DFT (r2SCAN) predicts that La2RuPt3Al4 (P-4m2) has a real permittivity ε′ at 633 nm of -3.8 and an imaginary part of the dielectric function at 633 nm of 18.